* tetragonal SnGeSi6 (I-4), +1.2% (100) biaxial strain: DFT-PBEsol (remark: doubtful: the gap is so narrow that the bands may be inverted) hole effective mass (harmonic mean over directions) 0.171 m₀
* bismuthinite (Bi2S3) (Pnma), +3% biaxial strain in the (100) plane: r²SCAN+D3(BJ) hole effective mass (harmonic mean over directions) 2.069 m₀, elastic strain energy 11.41 meV per atom, ⟨σ∥⟩ (tension positive) 2.341 GPa